Simulation summary

crystal & system & theory & remark & W 4f7/2 BE (vs. E$_F$, one-point calibration to experiment) [eV] & ΔBE(W 4f7/2) vs. the substrate peak [eV] \\
\hline
clean (110) surface of tungsten & surface W atom (bonded to H and 10 W, and to Si of the adsorbate; 0.1 Å above the adsorbate-free surface's top heavy atom; one of 2 alike) beside the adsorbed product of the step SiH2Cl2 → SiH2Cl* + Cl*, coverage 0.88 per nm² & PBEsol ΔSCF on r2SCAN+rVV10 geometries & its lab check passed, but had no case like this; the product may have lower forms & 31.13 & -0.26 \\